[transition-state theory on r²SCAN+rVV10] bare Cu(111), reaction iPrOH → OiPr* + H* (by O-H scission; iPrOH = isopropanol), 0.88 nm² cell, gas at 10 Pa (remark: this method missed its lab check on sticking probabilities): Arrhenius Ea of the reaction from the adsorbed state at 250 °C = 0.87 eV, log10 A (s⁻¹), reaction from the adsorbed state, 250 °C = 12.8, base-10 logarithm of the unimolecular rate constant from the adsorbed state in s⁻¹ at 250 °C = 4.4, common logarithm of the rate coefficient for the reverse process (per second) at 250 °C = 2.0, log10 of the reaction probability at 250 °C = -5.8
[transition-state theory on rev-vdW-DF2//r²SCAN+rVV10] hydroxylated m-ZrO2(-111) with 4.5 × 10¹⁴ bridging OH/cm², reaction O-H* + MoCl5 → O-MoCl4* + HCl at a full inhibitor layer of acetylacetone (enol) (bound by Hacac + OH* → C5H7O2* + H2O; 3.0 per nm²), 1.33 nm² cell, gas at 10 Pa (remark: not checked against measurements; an unconfirmed saddle; the adsorbed precursor is ionized, so this holds only at about one per cell; with estimated vibrations): Arrhenius Ea of the reaction from the adsorbed state at 400 °C = 2.01 eV, base-10 logarithm of the unimolecular rate constant from the adsorbed state in s⁻¹ at 400 °C = -2.6
[transition-state theory on optB88-vdW//r²SCAN+rVV10] W (110), bare, reaction Ru(tmm)(CO)3 → C7H5O3Ru* + H* (by C-H scission; Ru(tmm)(CO)3 = tricarbonyl(trimethylenemethane)ruthenium) at a full inhibitor layer of 3-hexyne (bound by hexyne → C6H9* + ½ H2; 3.4 per nm²), less one molecule per cell,, 1.48 nm² cell, gas at 10 Pa (remark: not checked against measurements; with estimated vibrations): Arrhenius Ea of the reaction from the adsorbed state at 250 °C = 0.89 eV, base-10 logarithm of the unimolecular rate constant from the adsorbed state in s⁻¹ at 250 °C = 4.5, common logarithm of the rate coefficient for the reverse process (per second) at 250 °C = 5.2, log10 of the reaction probability at 250 °C = -5.5
[transition-state theory on optB88-vdW//r²SCAN+rVV10] Co (0001), bare, reaction [C2H3O2]* + HfCl4 → Cl* + [C2H3O2]HfCl3* at a full inhibitor layer of acetic acid (bound by AcOH → C2H3O2* + ½ H2; 6.8 per nm²), less one molecule per cell,, 1.47 nm² cell, gas at 10 Pa (remark: not checked against measurements; from a constrained structure, not a true saddle; with estimated vibrations): Arrhenius Ea of the reaction from the adsorbed state at 250 °C = 0.38 eV, base-10 logarithm of the unimolecular rate constant from the adsorbed state in s⁻¹ at 250 °C = 9.5, common logarithm of the rate coefficient for the reverse process (per second) at 250 °C = 10.9, log10 of the site-normalised forward rate (s⁻¹) at 250 °C, reverse step neglected = 4.1
[transition-state theory on ωB97M-V//r²SCAN+rVV10] methylated amorphous SiO2 (a model of SiOCH), with 2.8 Si-CH3 and 1.4 OH per nm², carrying the product of O-H* + Ru(tmm)(CO)3 → O-Ru(CO)3(tmm·H)*, reaction Ru(CO)3(tmm·H)* + H2 → RuH(CO)3* + tmm·H2, 1.45 nm² cell, gas at 10 Pa (remark: not checked against measurements; one patch of a glass that a learned potential made; the precursor's own reaction is doubtful; the slab may have a lower form): Arrhenius Ea of the reaction from the adsorbed state at 250 °C = 1.37 eV, base-10 logarithm of the unimolecular rate constant from the adsorbed state in s⁻¹ at 250 °C = -2.8, common logarithm of the rate coefficient for the reverse process (per second) at 250 °C = -6.5, kB T² d ln k_des/dT for the gaseous product at 250 °C = 1.42 eV, base-10 logarithm of the product desorption rate constant in s⁻¹ at 250 °C = 3.9, log10 of the reaction probability at 250 °C = -15.5
[transition-state theory on optB88-vdW//r²SCAN+rVV10] amorphous Si3N4 film surface with NH2 and NH site densities of 4.3 and 4.3 nm⁻², respectively, reaction N-H* + HfCpCl3 → N-Hf(C5H5)Cl2* + HCl (HfCpCl3 = trichloro(cyclopentadienyl)hafnium), 1.16 nm² cell, gas at 10 Pa (remark: r2SCAN+rVV10 missed its lab check on sticking probabilities; its edge-sharing tetrahedra may be unusually reactive; one patch of a glass that a learned potential made; the slab has a lower form): Arrhenius Ea of the reaction from the adsorbed state at 250 °C = 0.72 eV, base-10 logarithm of the unimolecular rate constant from the adsorbed state in s⁻¹ at 250 °C = 5.2, log10 of the reaction probability at 250 °C = -1.5
[transition-state theory on rev-vdW-DF2//r²SCAN+rVV10] amorphous TiO2 surface bearing 4.1 OH groups per nm², reaction OH* + EtOH → OEt* + H2O (EtOH = ethanol), 1.46 nm² cell, gas at 10 Pa (remark: this method missed its lab check on sticking probabilities; a lower path may exist; one patch of a glass that a learned potential made; the saddle may be that of another motion): Arrhenius Ea of the reaction from the adsorbed state at 250 °C = 0.49 eV, base-10 logarithm of the unimolecular rate constant from the adsorbed state in s⁻¹ at 250 °C = 9.3, common logarithm of the rate coefficient for the reverse process (per second) at 250 °C = 12.6, log10 of the reaction probability at 250 °C = -0.7
[transition-state theory on rev-vdW-DF2//r²SCAN+rVV10] Ge(100)-(2×1), with one H on each dimer atom, reaction PH3 → PH2* + H*, 1.28 nm² cell, gas at 10 Pa (remark: this method missed its lab check on sticking probabilities): Arrhenius Ea of the reaction from the adsorbed state at 250 °C = 1.20 eV, base-10 logarithm of the unimolecular rate constant from the adsorbed state in s⁻¹ at 250 °C = 0.0, common logarithm of the rate coefficient for the reverse process (per second) at 250 °C = 2.1, log10 of the site-normalised forward rate (s⁻¹) at 250 °C, reverse step neglected = -8.7
[transition-state theory on rev-vdW-DF2//r²SCAN+rVV10] bare TiN(100) surface, reaction [C4H7O]* + Ru(tmm)(CO)3 → [C4H7O]Ru(tmm)(CO)2* + CO (Ru(tmm)(CO)3 = tricarbonyl(trimethylenemethane)ruthenium) at a full inhibitor layer of butanal (bound by butanal → C4H7O* + ½ H2; 5.6 per nm²), less one molecule per cell,, 1.78 nm² cell, gas at 10 Pa (remark: not checked against measurements; from a constrained structure, not a true saddle; with estimated vibrations): Arrhenius Ea of the reaction from the adsorbed state at 250 °C = 2.35 eV, base-10 logarithm of the unimolecular rate constant from the adsorbed state in s⁻¹ at 250 °C = -11.4, log10 of the reaction probability at 250 °C = -27.0
[transition-state theory on optB88-vdW//r²SCAN+rVV10] amorphous Al2O3 surface bearing 7.2 OH groups per nm², reaction O-H* + WF6 → O-WF5* + HF at a full inhibitor layer of acetic acid (bound by AcOH + OH* → C2H3O2* + H2O; 5.4 per nm²), 1.11 nm² cell, gas at 10 Pa (remark: not checked against measurements; an unconfirmed saddle; one patch of a glass that a learned potential made; the reference layer relaxed to a lower form; the slab has a lower form; with estimated vibrations): Arrhenius Ea of the reaction from the adsorbed state at 400 °C = 2.50 eV, base-10 logarithm of the unimolecular rate constant from the adsorbed state in s⁻¹ at 400 °C = -5.5, log10 of the reaction probability at 400 °C = -20.7
[transition-state theory on rev-vdW-DF2//r²SCAN+rVV10] Mo (110), bare, reaction [CHO2]* + Mo(CO)6 → [CHO2]Mo(CO)5* + CO at a full inhibitor layer of HCOOH (bound by HCOOH → CHO2* + ½ H2; 7.2 per nm²), 1.54 nm² cell, gas at 10 Pa (remark: not checked against measurements; with estimated vibrations): Arrhenius Ea of the reaction from the adsorbed state at 250 °C = 1.52 eV, base-10 logarithm of the unimolecular rate constant from the adsorbed state in s⁻¹ at 250 °C = -5.7, common logarithm of the rate coefficient for the reverse process (per second) at 250 °C = 7.8, log10 of the reaction probability at 250 °C = -20.3
[transition-state theory on rev-vdW-DF2//r²SCAN+rVV10] Ru (0001), bare, reaction HfCp(NMe2)3 → C11H22HfN3* + H* (by C-H scission; HfCp(NMe2)3 = (cyclopentadienyl)tris(dimethylamido)hafnium) at a full inhibitor layer of CF3COOH (bound by CF3COOH → C2O2F3* + ½ H2; 6.3 per nm²), 1.57 nm² cell, gas at 10 Pa (remark: not checked against measurements; from a constrained structure, not a true saddle; the adsorbed precursor is ionized, so this holds only at about one per cell; the inhibitors move aside, over an unknown barrier; with estimated vibrations): Arrhenius Ea of the reaction from the adsorbed state at 250 °C = 5.43 eV, base-10 logarithm of the unimolecular rate constant from the adsorbed state in s⁻¹ at 250 °C = -44.0